DFT results

Q: What does PET-MAD-S 1.6 (machine-learned potential) give for Sn2Cu2Sr (space group C2/m) (+2% uniaxial strain along [001])?
A: The ΔE vs. the undeformed cell is 2.623 meV/atom and the applied uniaxial stress (σ > 0 for tension) is 1.878 GPa.

Task: estimate the MS-B86bl result for B3PAsSb (space group P3m1) (-2.25% biaxial strain in the (0001) plane).
Answer: ΔE vs. the undeformed cell 16.42 meV/atom and average in-plane normal stress (+ tensile, − compressive) -8.265 GPa